half-Heusler ZrCoBi, +1% uniaxial strain along [110]
functional: r²SCAN
remark: without LO-TO splitting
highest-frequency Γ mode without LO–TO splitting: 218 cm-1

Mg2ZrPt4Ge (P4/mmm)
functional: r²SCAN
volume: 16.3 Å^3/atom